Calculations on a N interstitial next to Ti substituting for Si in 4H-SiC (4H polytype, charge +2, spin 1/2, on the quasi-cubic site of Si, about Cs symmetry, nucleus: Ti with 5 C at 1.96 to 2.79 Å, 1 N at 2.15 Å and 2 Si at 2.64 Å, part of the defect, 2.15 Å from the atom with the most spin) with r²SCAN on HSE06 geometries (remark: not checked against measurements) yield a ⁴⁷Ti QCC of 56.2 MHz.
With PBEsol on HSE06 geometries, we obtain for Ti substituting for Zr next to Sc substituting for Zr in monoclinic ZrO2 (#14) (charge 0, spin 1/2, about C1 symmetry, nucleus: Ti with 7 O at 1.81 to 2.44 Å, part of the defect, 4.21 Å from the atom with the most spin) (remark: not checked against measurements; a lower, rearranged state exists) a ⁴⁷Ti QCC of 19.9 MHz.
With DD-PBE0 on HSE06 geometries, we obtain for Ta substituting for Ti in rutile TiO2 (#136) (charge 0, spin 1/2, about C2v symmetry, nucleus: Ti with 6 O at 1.92 to 2.00 Å, 3.56 Å from the atom with the most spin, mean of 2 alike) (remark: not checked against measurements; the defect's images may have set the spin's place) a ⁴⁷Ti QCC of -13.7 MHz.